Calculated properties

Ba2CuNbO6 (space group Fm-3m) | r²SCAN+U | formation energy from the elements -2.59 eV per atom
AgCuO (space group Cmme) | r²SCAN+U | formation energy from the elements -0.41 eV per atom
CuMg3O4 (space group I4/mmm) | r²SCAN+U+rVV10 | calculated smallest direct band-gap energy Eg,dir 1.11 eV
Sn4O7F (space group Imm2) | r2SCAN | net magnetic moment μ 0.00 μ_B/atom